| compound | space group | theory | mass per unit volume [g/cc] | E$_{hull}$ (compound itself excluded from the hull) [meV per atom] | cohesive energy E$_c$ [eV per atom] | DOS at the Fermi level [per eV per atom] |
|---|---|---|---|---|---|---|
| Ag$_2$NiY$_2$ | I4/mmm | r²SCAN | 7.35 | 55 | 4.01 | 0.54 |